With r2SCAN, we obtain for Nb2S [C2/m] a density ρ of 6.82 g/cm^3, an energy relative to the most stable decomposition products of 15 meV per atom, a cohesive energy per atom of 6.03 eV/atom and an electronic DOS g(E_F) of 0.55 per eV per atom.
With r2SCAN, we obtain for Li2MgHg [F-43m] a density ρ of 5.43 g/cm^3, an energy relative to the most stable decomposition products of 6 meV per atom, a cohesive energy per atom of 1.63 eV/atom and an electronic DOS g(E_F) of 0.33 per eV per atom.
With r2SCANh, we obtain for WZr7Pb8O24 [Pm-3m] a density ρ of 8.41 g/cm^3 and an energy relative to the most stable decomposition products of 140 meV per atom.
Calculations on calcium metagermanate (CaGeO3) [C2/c] with r2SCAN yield a density ρ of 3.77 g/cm^3, an energy relative to the most stable decomposition products of 39 meV per atom and a cohesive energy per atom of 5.39 eV/atom. When CaGeO3 (perovskite, Pnma) is measured, the density is 5.17 g/cm³.
Calculations on LaGeSbO6 [P312] with r2SCAN+rVV10 yield a density ρ of 6.02 g/cm^3, an energy relative to the most stable decomposition products of -32 meV per atom and a cohesive energy per atom of 5.55 eV/atom.
With r2SCAN, we obtain for Cu3CrSi8P12 [P1] a density ρ of 3.20 g/cm^3, an energy relative to the most stable decomposition products of 43 meV per atom and a cohesive energy per atom of 4.12 eV/atom.
Calculations on Mg3Li2 [R-3m] with r2SCAN yield a density ρ of 1.36 g/cm^3, a cohesive energy per atom of 1.70 eV/atom and an electronic DOS g(E_F) of 0.346 per eV per atom.
With r2SCAN, we obtain for NaZnP [P4/nmm] a density ρ of 3.56 g/cm^3, an energy relative to the most stable decomposition products of 21 meV per atom and a cohesive energy per atom of 2.51 eV/atom.
Calculations on Be3Nb2Si [Fmmm] with r2SCAN yield a density ρ of 5.49 g/cm^3, an energy relative to the most stable decomposition products of 39 meV per atom, a cohesive energy per atom of 5.27 eV/atom and an electronic DOS g(E_F) of 0.20 per eV per atom.
Calculations on BeZn3Te4 [I-42m] with r2SCAN yield a density ρ of 5.50 g/cm^3, an energy relative to the most stable decomposition products of 7 meV per atom and a cohesive energy per atom of 2.69 eV/atom.
Calculations on high-temperature barium germanate with r2SCAN+rVV10 yield a density ρ of 5.12 g/cm^3, an energy relative to the most stable decomposition products of 5 meV per atom and a cohesive energy per atom of 5.50 eV/atom. As measured, BaGeO3 (hexagonal) has a density of 4.73 g/cm³.
Calculations on BaGe2P2 [P4_2mc] with r2SCAN+rVV10 yield a density ρ of 4.66 g/cm^3, an energy relative to the most stable decomposition products of -21 meV per atom and a cohesive energy per atom of 4.13 eV/atom. As measured, BaGe2P2 (P42mc) has a density of 4.6 g/cm³ (single crystal, measured density).
With r2SCAN, we obtain for Pt4Si [P4/nmm] a density ρ of 17.45 g/cm^3, an energy relative to the most stable decomposition products of 4 meV per atom, a cohesive energy per atom of 5.96 eV/atom and an electronic DOS g(E_F) of 0.45 per eV per atom.
Calculations on BeFeB [Pnma] with r2SCAN yield a density ρ of 5.16 g/cm^3, an energy relative to the most stable decomposition products of 146 meV per atom, a cohesive energy per atom of 5.00 eV/atom and an electronic DOS g(E_F) of 0.17 per eV per atom.
With HSE06, we obtain for Cu2Se3 [C2/c] a density ρ of 5.56 g/cm^3 and an energy relative to the most stable decomposition products of 9 meV per atom.
Calculations on tungsten difluoride dioxide (WO2F2) [Pmc2_1] with r2SCAN+rVV10 yield a density ρ of 4.39 g/cm^3, an energy relative to the most stable decomposition products of 60 meV per atom and a cohesive energy per atom of 5.75 eV/atom.
With r2SCAN, we obtain for Ru9CoTc3 [Pm] a density ρ of 11.73 g/cm^3, an energy relative to the most stable decomposition products of 215 meV per atom, a cohesive energy per atom of 6.02 eV/atom and an electronic DOS g(E_F) of 0.86 per eV per atom.
With r2SCAN+rVV10, we obtain for SrHf(BO3)2 [R-3] a density ρ of 5.32 g/cm^3, an energy relative to the most stable decomposition products of -4 meV per atom and a cohesive energy per atom of 7.06 eV/atom.
Calculations on Rb2SiS3 [C2/m] with r2SCAN yield a density ρ of 2.72 g/cm^3, an energy relative to the most stable decomposition products of -40 meV per atom and a cohesive energy per atom of 3.82 eV/atom.
Calculations on InBiSe3 [R3m] with optB86b-vdW yield a density ρ of 6.85 g/cm^3 and an energy relative to the most stable decomposition products of -2 meV per atom.
Calculations on W3V4 [I4/mmm] with r2SCAN yield a density ρ of 12.48 g/cm^3, an energy relative to the most stable decomposition products of 17 meV per atom, a cohesive energy per atom of 6.14 eV/atom and an electronic DOS g(E_F) of 1.03 per eV per atom.
With r2SCAN, we obtain for Ga2Mg6Ba [P4/mmm] a density ρ of 3.20 g/cm^3, an energy relative to the most stable decomposition products of 15 meV per atom, a cohesive energy per atom of 2.22 eV/atom and an electronic DOS g(E_F) of 0.37 per eV per atom.
With r2SCAN+rVV10, we obtain for BiMg2N [R-3m] a density ρ of 6.48 g/cm^3, an energy relative to the most stable decomposition products of 23 meV per atom, a cohesive energy per atom of 3.40 eV/atom and an electronic DOS g(E_F) of 0.10 per eV per atom.
With HSEsol, we obtain for HgPb11Cs12Br24Cl12 [C2/m] a density ρ of 4.95 g/cm^3 and an energy relative to the most stable decomposition products of 12 meV per atom.